Computed values

[r2SCAN, with independent particles] Fe8Ir (I4/mmm, no. 139): film's extinction coefficient k at 248 nm = 2.56, film's refractive index n at 248 nm = 1.32
[r2SCAN] Sr3Ga2O6 (Pbcn), temperature: 300: lattice thermal conductivity in its best direction at 300 K by the Boltzmann equation in r2SCAN = 1.50 W/(m K), mean lattice thermal conductivity with one isotope of each element at 300 K by the Boltzmann equation in r2SCAN = 1.29 W/(m K), share of the heat-carrying phonons' scattering that is by four-phonon collisions at 300 K by the Boltzmann equation in r2SCAN = 18.1 %, free path beyond which half of the heat is carried at 300 K by the Boltzmann equation in r2SCAN = 8.5 nm, lattice thermal conductivity along a at 300 K by the Boltzmann equation in r2SCAN = 1.50 W/(m K), lattice thermal conductivity along b at 300 K by the Boltzmann equation in r2SCAN = 0.93 W/(m K)
[DD-r2SCANH with spin-orbit coupling] Nb2AsS10 (P21212, no. 18): calculated band gap = 2.3 eV
[r2SCAN] Fe3Rh (P4/mmm, no. 123): bulk modulus = 201 GPa
[r2SCAN] ordered Mg0.25Hg0.25Zn0.5Se (I-4, no. 82), temperature: 300: lattice thermal conductivity along c at 300 K by the Boltzmann equation in r2SCAN = 2.16 W/(m K)
[r2SCAN+rVV10] AuAlTe2 (I-42d, no. 122): bulk modulus = 59 GPa
[r2SCAN] Li6Y(BO3)3 (P21/c, no. 14), (010) surface plane: surface energy = 0.7 J/m2
[PBEsol] HfBe2 (P6/mmm, no. 191), (10-11) surface plane: work function = 4.0 eV
[r2SCAN] Ru3Rh7 (C2/m): bulk modulus = 298 GPa
[r2SCAN] WCrB2 (Amm2, no. 38): density = 11.21 g/cm³, energy above competing phases = 2 meV/atom, cohesive energy = 6.36 eV/atom, states at Fermi level = 0.52 per eV per atom
[HSEsol] HfSnO4 (P2/c, no. 13): formation energy = -2.7 eV/atom
[r2SCAN] triclinic CuWO4 (P-1): density = 7.74 g/cm³, energy above competing phases = 4 meV/atom, cohesive energy = 5.65 eV/atom; vs lab value: density = 7.5 g/cm³ (298 K)
[HSE06] CdSiP2 (I-42d): static dielectric constant = 11
[r2SCAN+U with the gap of HSE06, with independent particles] Fe2O(PO4) (C2/c, no. 15): film's extinction coefficient k at 248 nm = 0.51, film's refractive index n at 248 nm = 1.92
[r2SCAN] ZnAl2Se4 (I-4): net magnetic moment = 0.0 μB/atom
[r2SCAN] Aurivillius-phase BaBi2Ta2O9 (I4/mmm, no. 139): calculated least direct gap = 2.96 eV